First-principles data

Crystal, Symmetry, Case, Theory, Result
KBaAs, No. 216, -, r2SCAN+rVV10, formation energy -1.0 eV per atom
BaSrF4, P4/mmm, -, DFT-r2SCAN, r2SCAN full-QHA average linear CTE at 300 K 20.9 ppm/°C; r²SCAN fraction of the positive part of CTE(300 K) compensated by modes with γ_i < 0 0.00 %; abs(mean α_L − 17 × 10⁻⁶/K) at 300 K (r²SCAN) 1.8 ppm/°C
Ti6Sn7O26, No. 14, -, DFT-r2SCAN, magnetic moment 0.0 μB per atom
Li3Cu, No. 62, -, DFT-r2SCAN, magnetic moment 0.0 μB per atom
AlSiSe, No. 166, gap: G0W0, "MPB, on r2SCAN+D4 with the gap of G₀W₀@r2SCAN", shortest wavelength with anomalous dispersion in a waveguide 679 nm
NaAg3Ni2O6, No. 167, -, DFT-r2SCAN, magnetic moment 0.0 μB per atom
NaCuF2, No. 166, -, HSE06+D3, computed bandgap 3.6 eV
half-Heusler ScRhTe, -, temperature: 300, DFT-HSE06, HSE06 lattice thermal conductivity κ_lat in the c direction at 300 K from the phonon Boltzmann equation 14.68 W m⁻¹ K⁻¹; increase in lattice thermal conductivity on isotopic purification at 300 K (HSE06) 2.1 %
Be3WN4, No. 31, -, DFT-r2SCAN, rigidity modulus 116 GPa; Young's modulus E 290 GPa
SiTe2O8, No. 2, -, DFT-HSE06, computed E_g (with SOC) 3.64 eV; formation energy with respect to competing phases 16 meV per atom
CsCuO, No. 139, -, r2SCAN+U, formation energy -1.1 eV per atom
CoAu2AlO4, No. 164, -, DFT-r2SCAN, magnetic moment 0.0 μB per atom